Compound & Symmetry & Theory & Bulk modulus K [GPa] \\
\hline
NdMn12 & No. 119 & r2SCAN & 65 \\
MnCr(PO4)2 & No. 11 & r²SCAN+U & 75 \\
Nb4FeRu5 & C2/m & r2SCAN & 236 \\
TaMnIrGa & No. 216 & r2SCAN & 255 \\
ZrTa3C4 & Pm-3m & r2SCAN & 311 \\
Ba3MgGe2O8 & No. 164 & r2SCAN & 94 \\
Sr5Pd2Au & No. 140 & r2SCAN & 32 \\
MgAl2Te4 & No. 111 & r²SCAN+rVV10 & 35 \\
Sr6Ge2ON & No. 225 & r²SCAN+rVV10 & 51 \\
Cu4As & No. 87 & r2SCAN & 137 \\
Sr2Ru2CP2 & C2/m & r2SCAN & 90 \\
TaNb2Ge2 & No. 127 & r2SCAN & 193 \\
Y3NiAl5 & No. 189 & r2SCAN & 87 \\
FeTa3(PO4)6 & No. 146 & r²SCAN+U & 68 \\
K2NiF4-type Sr2CoO4 & - & r²SCAN+U & 119 \\
Ta4Al3 & No. 191 & r2SCAN & 183 \\